When a (001) thin film of InCuNa₂P₂ (approx. thickness 7 Å, Li instead of the outermost Na) is calculated with DFT-LDA, the E_vac − E_CBM is 2.8 eV.